{"compound": "In₂MgS₄", "space_group": "P6₃mc, No. 186", "system": "uniaxial strain ∥ [11̄00]: +1%", "method": "rev-vdW-DF2", "energy relative to the unstrained cell [meV/atom]": 0.368, "uniaxial stress, positive in tension [GPa]": 0.518}
{"compound": "Ca₂LiNaI₆", "space_group": "R3, No. 146", "method": "HSE06 hybrid DFT", "calculated band gap [eV]": 5.04}